crystal & space group & case & theory & remark & result \\
\hline
pair of neutral Br and Rb atoms in vacuum & - & most stable electronic state found, E = 0 for the dissociated atoms & scalar-relativistic LDA & not checked against measurements & interatomic potential at 1.3 Å 54.72 eV; interatomic potential at 1.4 Å 38.09 eV; interatomic potential at 1.5 Å 26.83 eV; interatomic potential at 1.6 Å 18.76 eV; interatomic potential at 1.8 Å 7.633 eV; interatomic potential at 2 Å 1.568 eV \\
HfZrO4 & P21 & Ce on Zr's site, an ordered alloy & HSE06 & less sure for a partly filled d or f shell; a charge may not be stable; the carriers may be the host's own; the host's gap may be too narrow; not checked against measurements & (-1/-2) thermodynamic transition level above the valence band edge 5.62 eV; (-1/-2) thermodynamic transition level below the conduction band edge 0.13 eV \\
gaseous ReBr5 & - & - & ωB97M(2)//PBE0-D3(BJ) & - & energy of the BS singlet above the triplet 26.1 kJ/mol \\
amorphous InGaZnO$_{4}$ generated with a cooling rate of 270 K/ps & - & In atom (bonded to 5 O; to 6 O without the defect; 2.37 Å from the defect) at an O vacancy (charge +2; the missing O was bonded to 2 In and 2 Zn; nearest metals In at 2.4 Å, Zn at 2.4 Å, In at 2.4 Å, Zn at 2.5 Å and Zn at 3.2 Å) & HSE06 on r²SCAN geometries & such values missed their lab check, which had only other elements; a learned potential made the glass; the sign means little, as η is near 1 & QCC C_Q for In-115 202 MHz \\
gas-phase reaction [Ga(NHMe)3]2 → 2 Ga(NHMe)3 & - & - & a collision-limit estimate on PBE0-D3(BJ) & not checked against measurements & upper-bound log10 k(p→∞) at 200 °C, with k in s⁻¹ 2.6; upper-bound log10 k(p→∞) at 300 °C, with k in s⁻¹ 5.7; upper-bound log10 k(p→∞) at 400 °C, with k in s⁻¹ 7.8 \\
rutile TiO2 & P42/mnm & interstitial Li & DD-RSH-CAM & - & d$_{NN}$(Li–O) at q = +1 1.77 Å; d$_{NN}$(Li–O) at q = 0 1.76 Å \\
stepped 4H-SiC(0001) surface with bilayer steps, H-terminated except at the reaction site & - & reaction CH3* + H* → CH2* + H2(g) (elimination from an adsorbed fragment; the group's H leaves with the other site's H, and its C atom bonds to that site) at an atom of a step's edge and a top atom bonded to it (C-CH3 and Si-H), in-plane supercell area 2.62 nm² & transition-state theory on r²SCAN+rVV10 & not checked against measurements & lg(k/s⁻¹) at 1100 °C 0.8; lg(k/s⁻¹) at 1350 °C 2.8; lg(k/s⁻¹) at 1600 °C 4.2 \\
alpha-quartz O$_{2}$Si & P3$_{2}$21 & Mg–F complex (Mg$_{Si}$–F$_{O}$), charge 0, spin 1/2, about C1 symmetry, nucleus: Mg with 3 O at 1.82 to 1.99 Å and 1 F at 1.95 Å, part of the defect, 1.99 Å from the atom with the most spin & PBEsol on HSE06 geometries & HSE06, which gave the structure, may spread the hole too far & e²qQ/h for ²⁵Mg -21.1 MHz; integrated spin magnetization in the atom's Voronoi volume -0.006 electrons \\
clean NiSi(010) (Pnma setting, b the shortest axis) & - & surface Ni atom (bonded to H and 5 Si, and to Si of the adsorbate; 0.2 Å above the adsorbate-free surface's top heavy atom) beside reacted SiH3Cl (split into SiH3 (on Ni and Si) and Cl (on Si)), coverage 0.89 × 10¹⁴ cm⁻² & r²SCAN ΔSCF on r²SCAN+rVV10 geometries & its lab check passed, but had no case like this; the thin slab distorts; the surface is metastable, as it has a lower form; other products may be lower & Ni 2p3/2 core-level shift with respect to the substrate line -0.56 eV; initial-state contribution to the substrate-referenced nickel 2p3/2 binding-energy shift -0.35 eV; ΔBE_final(Ni 2p3/2) vs. substrate peak -0.21 eV \\
α-As$_{2}$Te$_{3}$ & C2/m & Cr dopant on an As site (Cr$_{As}$), Wyckoff position 4i, 6-fold coordinated by Te, average bond length 2.87 Å & HSE06 & this method missed its lab check & only stable charge state 0.00 e \\
amorphous In-Zn oxide (In:Zn = 2:1) & - & Zn atom (bonded to 4 O; 2.68 Å from the defect) at interstitial H (charge +1; as a hydroxyl; nearest metals Zn at 2.7 Å, In at 2.7 Å, In at 2.9 Å, Zn at 3.0 Å and In at 3.2 Å) & HSE06 on r²SCAN geometries & such values missed their lab check; a learned potential made the glass & ⁶⁷Zn quadrupole coupling C_Q (eQV_zz/h) 29.2 MHz \\
amorphous HfO$_{2}$ with 6.7 OH/nm² & - & reaction C4H12NOSi* + H2 → C4H13NOSi + H* at a full inhibitor layer of bis(dimethylamino)dimethylsilane (bound by SiMe2(NMe2)2 + H* → SiC4H12N* + C2H7N; 1.7 per nm²), in-plane cell area 1.19 nm² & r²SCAN+rVV10 & this method missed its lab check on layers' densities and losses; one patch of a glass that a learned potential made & barrier height measured from the adsorbed state 1.45 eV; E$_{TS}$ relative to the separated reactants 1.40 eV; energy change of reaction from isolated reactants to adsorbed products 0.89 eV; overall reaction energy, separated reactants to separated products 2.49 eV; energy required to desorb the gaseous product 1.61 eV \\
pristine Ru(0001) against a methylated amorphous SiO$_{2}$ model of SiOCH bearing 2.8 Si-CH$_{3}$ and 1.4 OH groups per nm² & - & initial uptake of tricarbonyl(trimethylenemethane)ruthenium after the inhibitor trimethoxy(propyl)silane (100 Pa; a layer with a one-molecule gap in each cell wherever it stays), P$_{prec}$ = 10 Pa & transition-state theory on r²SCAN+rVV10 (no better than guessing on published processes) & this method missed its lab check on sticking probabilities; first steps on ideal surfaces, not a film's selectivity; one patch of a glass that a learned potential made; the slab may have a lower form; this approach missed its lab check on selectivity; uptake on Ru(0001) may be too high; uptake on SiOCH may be too low & log10(R_Ru(0001)/R_SiOCH) for uptake at 150 °C 11.0 \\
Co-substituted polar orthorhombic ZrO$_{2}$ with Co on 6.25% of cation sites and 3.12% of the O sites vacant to compensate it & - & no applied stress, random alloy modelled by one Zr$_{30}$Co$_{2}$O$_{62}$ SQS, single-domain, axis convention: 1 the longest axis, 3 parallel to P on the fluorite-referenced branch & r²SCAN & not checked against measurements & piezoelectric stress coefficient e$_{33}$ -1.14 C/m²; piezoelectric stress coefficient e$_{31}$ -1.67 C/m²; piezoelectric stress coefficient e$_{32}$ -1.81 C/m²; piezoelectric stress coefficient e$_{15}$ -0.25 C/m²; piezoelectric stress coefficient e$_{24}$ 0.61 C/m² \\
amorphous Ta2O5 with 4.7 OH per nm² & - & reaction O-H* + MoO2Cl2 → O-MoOCl2(OH)*, 1.27 nm² cell & ωB97M-V//r²SCAN+rVV10 & r2SCAN+rVV10 missed its lab check on barriers; a lower path may exist; a proton moves first, over the path's highest saddle; one patch of a glass that a learned potential made; other bonds change too; the slab has a lower form & transition-state energy (relative to the separated reactants, after a proton's move) -1.36 eV \\
bare Al(111) slab & - & F atom (bonded to 2 Al of the surface) of the adsorbed product of the step MoF6 → MoF5* + F*, coverage 0.91 × 10¹⁴ cm⁻² & r²SCAN on r²SCAN+rVV10 geometries & the product may have lower forms & ground-state Bader charge of F -0.98 e; Bader charge on F in the core-hole state, including the charge of the hole -0.20 e; Bader electron gain ΔN of the adsorbate in response to core ionization (overestimates the transferred charge) 0.29 \\
interstitial O near the interface of amorphous SiO2 on amorphous InGaZnO4 & - & 1.6 Å into the amorphous SiO2 from interface 2, bonded to 2 O at charge +2, bonded to 2 Si at charge -2 & TASK & one site in one model; the defect moves or rebonds away from this site; not converged with the cell's size; the same calculation in HSE06 missed its lab check & U_eff (q = -1) -0.03 eV \\
8-formula-unit anatase TiO$_{2}$ cell containing 1 B_Ti and 1 F_O & - & relaxed to zero stress, lowest-energy configuration sampled, SG P1, axes as in ideal anatase, a ≤ b & r²SCAN+rVV10 & not checked against measurements & lattice parameter a 3.776 Å; length of lattice vector b 3.790 Å; cell parameter along the c axis 9.421 Å; formula unit volume V$_{fu}$ 33.69 Å³; maximum lattice angle deviation from 90° 1.6 deg \\
gas-phase reaction Ni(OAc)2 → Ni(OAc) + OAc & - & - & PBE0-D3(BJ) & a ground state's spin is unsure & shortest Ni-O separation between the reactant's central atom and its leaving ligand 1.968 Å; d$_{max}$(Ni-O) to the leaving ligand in the reactant 2.002 Å; total bond order to the leaving ligand (Wiberg-Mayer analysis) 0.60; Bader charge of the leaving ligand in the reactant -0.64 e; electronic dissociation energy to frozen fragments 420 kJ/mol \\
reaction Ru(tmm)(CO)3* + O* → Ru(CH2C(CH)CH2)(CO)3* + OH* on Ru(10-15) & - & tmm: trimethylenemethane & RPBE//rev-vdW-DF2 & this method puts whole depositions too far uphill & reaction energy with each species adsorbed separately -0.36 eV \\
gas-phase dissociation MoCl5(SMe2)⁻ → MoCl5⁻ + Me2S & - & - & ωB97M-V//ωB97X-D3(BJ) & not checked against measurements; far from the other functionals & reaction energy for dissociation at 0 K 0.57 eV \\
gas-phase dissociative ionization e⁻ + 2-C4F6 → CF3CC + CF3⁺ + 2 e⁻ & - & parent molecule: hexafluoro-2-butyne & B2GP-PLYP-D3(BJ)//ωB97X-D3(BJ) & this method's mean absolute error is over its lab check's limit & thermodynamic energy threshold E$_{thr}$ at 0 K 14.45 eV \\
the reaction CH2CH* → CH2* + CH* on Al/Rh-terminated RhAl(110) & - & - & r²SCAN+rVV10//rev-vdW-DF2 & not checked against measurements & reaction energy with each species adsorbed separately 1.01 eV \\
amorphous In-Ga-Zn oxide (In:Ga:Zn = 5:1:3) & - & O atom (bonded to 2 In, 1 Ga and 1 Zn; 3.90 Å from the defect) at an O vacancy (charge +2; the missing O was bonded to 3 In and 1 Zn; nearest metals In at 2.3 Å, In at 2.3 Å, Zn at 2.6 Å, In at 2.6 Å and In at 3.7 Å) & HSE06 on r²SCAN geometries & such values missed their lab check; a learned potential made the glass & ¹⁷O quadrupolar coupling constant C_Q -2.93 MHz \\
gallium dangling bond back-bonded to three nitrogen atoms near the interface of Si$_{3}$N$_{4}$ on polar GaN faces & - & 0.6 Å into the GaN from interface 1, the Ga face, (0001), of GaN against Si3N4, total charge 0, reaction: Ga-H + H′2 → Ga-H′ + HH′ & RPBE & one path at one site in one model; the H2 is bound to the site; not checked against measurements & forward reaction barrier 0.78 eV \\
the reaction SiH* → H* + Si* on Si-terminated TiSi(210) (axes b < c < a) & - & - & harmonic transition-state theory on RPBE//rev-vdW-DF2 & - & log10 k$_{fwd}$ (s⁻¹) at 200 °C 10.3; log10 k$_{fwd}$ (s⁻¹) at 300 °C 10.8; log10 k$_{fwd}$ (s⁻¹) at 400 °C 11.2; log10 of the reverse rate constant in s⁻¹ at 300 °C, per site at unit coverages 10.1 \\
gas-phase reaction MoOF4 + SiH(NH2)3 → MoH(OSi(NH2)3)F4 & - & second reactant: a molecular model of a hydride on nitride; surface modeled: silicon nitride & ωB97X-V & the new group bends back onto the metal, which a surface may not allow & q(Mo) (Hirshfeld, product) 0.96 e; q(Si) (Hirshfeld, product) 0.51 e \\
CH3 adsorbed on Si-terminated CoSi2(111) & - & - & detailed balance with unit sticking on r²SCAN+rVV10//rev-vdW-DF2 & the same calculation in rev-vdW-DF2 missed its lab check on binding energies & log10 of the desorption rate constant in s⁻¹ at 200 °C -7.2; log10 of the desorption rate constant in s⁻¹ at 300 °C -3.2; log10 of the desorption rate constant in s⁻¹ at 400 °C -0.3 \\
the reaction Mo(C2H5)Br3* → Mo(C2H4)Br3* + H* on Mo(110) & - & - & harmonic transition-state theory on rev-vdW-DF2 & this method missed its lab check on barriers & log10 k$_{fwd}$ (s⁻¹) at 200 °C 7.9; log10 k$_{fwd}$ (s⁻¹) at 300 °C 8.8; log10 k$_{fwd}$ (s⁻¹) at 400 °C 9.4; log10 of the reverse rate constant in s⁻¹ at 300 °C, per site at unit coverages 0.6 \\
hydrogen adatom layer on the aluminum-terminated NiAl(100) surface & - & slab cell with a surface area of 1.0 nm² & rev-vdW-DF2 & - & WF at 1.0 per nm² 4.37 eV; adsorbate Bader charge, averaged over the adlayer, at 1.0 adsorbates/nm² -0.72 e; WF at 4.0 per nm² 4.86 eV; adsorbate Bader charge, averaged over the adlayer, at 4.0 adsorbates/nm² -0.71 e; WF at 6.0 per nm² 5.22 eV; adsorbate Bader charge, averaged over the adlayer, at 6.0 adsorbates/nm² -0.69 e \\
O vacancy near the amorphous HfO$_{2}$/amorphous Al$_{2}$O$_{3}$ interface & - & 1.9 Å into the amorphous Al2O3 from interface 1, total charge 0, reaction: the O vacancy + H2 → 2 H on its cations & r²SCAN & one path at one site in one model; only H's modes are counted; not checked against measurements & zero-point energy of the transition state minus that of the reactant state, with hydrogen -0.073 eV; ZPE correction to E$_{a}$,fwd with D in place of H -0.051 eV; zero-point energy correction to the reverse barrier for hydrogen -0.097 eV; change in reverse barrier height due to zero-point energy, D case -0.069 eV; ZPE correction to the reaction energy (H) 0.025 eV; zero-point energy contribution to ΔE of reaction, with deuterium 0.018 eV \\
pair of neutral Na and Cs atoms in vacuum & - & lowest state found, head-on (180° c.m. scattering), c.m. energies & scalar-relativistic Hartree-Fock & not checked against measurements; the basis may hold a barely bound electron too tightly & r$_{min}$(E = 3000 eV) 0.3517 Å \\